Simulation summary

Within DFT-r2SCAN, niobium nickel germanide (NbNiGe) [Pnma] is found to have a calculated density of 8.78 g/cm³, a formation energy with respect to competing phases of -104 meV/atom, a cohesive energy of 5.52 eV atom⁻¹ and a DOS at the Fermi level of 0.55 per eV per atom.
Within DFT-r2SCAN, manganese chloride (Mn3Cl2) [P-3m1] (remark: the magnetic order is undecided) is found to have a max. atomic moment of 4.15 Bohr magnetons, a saturation magnetisation μ_0M_s of 0.00 T, an absolute DOS spin polarization at E_F of 0.0 % and a min(E_non-FM) − E_FM of -262 meV per magnetic atom.
Within DFT-HSE06, cesium molybdenum sulfide (CsMo3S6) [P-62m] is found to have a theoretical bandgap of 0.00 eV.
vanadium cobalt boride (V2CoB2) [P4/mbm] was studied in DFT-r2SCAN, where its theoretical bandgap equals 0.00 eV.
LiBiP2O7 [P1] was studied in DD-r²SCANH with spin-orbit coupling, where its theoretical bandgap equals 6.58 eV.
Ba3Ge4Se [P-43m] was studied in r²SCAN+rVV10, where its calculated density equals 4.85 g/cm³, its formation energy with respect to competing phases equals 163 meV/atom and its cohesive energy equals 4.12 eV atom⁻¹.
Within DFT-r2SCAN, OsO(PO4) [C2/c] is found to have a volume per atom of 12.3 Å3/atom.
Within r²SCAN+rVV10, potassium sodium iridium oxide (KNaIrO4) [C2/c] is found to have a max. atomic moment of 0.90 Bohr magnetons, a saturation magnetisation μ_0M_s of 0.00 T and a min(E_non-FM) − E_FM of -179 meV per magnetic atom.
KLu(SeO4)2 [R-3] was studied in DFT-r2SCAN, where its calculated density equals 4.50 g/cm³, its formation energy with respect to competing phases equals -14 meV/atom and its cohesive energy equals 4.41 eV atom⁻¹.
Within DFT-HSE06, strontium gallium lead hydride (SrGaPbH) [P3m1] is found to have a ΔH_f of -0.43 eV atom⁻¹.
barium lanthanum osmium oxide (Ba2LaOsO6) [R-3] was studied in DFT-r2SCAN, where its volume per atom equals 15.8 Å3/atom.
Within r²SCAN+U, cobalt uranium oxide (CoU2O6) [Immm] is found to have a ΔH_f of -3.04 eV atom⁻¹.
Mn5O8(OH)2 [Cm] was studied in PET-OMat, quasi-harmonic to first order (on a structure that the potential relaxed and DFT didn't), where its average linear thermal expansion coefficient at 300 K (machine-learning potential) equals 8.5 ×10⁻⁶ K⁻¹, its average linear CTE (300–1000 K, MLIP) equals 10.5 ×10⁻⁶ K⁻¹ and its MLIP-predicted mode-averaged Gruneisen parameter at T = 300 K equals 1.12.
Li2Mg(CO3)2 [R-3] was studied in DFT-HSE06, where its ΔH_f equals -2.02 eV atom⁻¹.
Within DFT-r2SCAN, potassium rhodium telluride (K3Rh5Te10) [Cm] is found to have a volume per atom of 30.9 Å3/atom.
Cs2NbOBr5 [P4/nmm] was studied in DFT-r2SCAN, where its volume per atom equals 34.9 Å3/atom.